DFT results

| compound | case | theory | remark | EIS relative to neutral site + H2(g) [eV] |
|---|---|---|---|---|
| O vacancy near the interface of monoclinic HfO2 with its (001) face on amorphous SiO2 | 0.5 Å into the monoclinic HfO2 from interface 2, total charge 0, reaction: the O vacancy + H2 → 2 H on its cations | r2SCAN | one path at one site in one model; the start is hardly a minimum; not checked against measurements | 1.41 |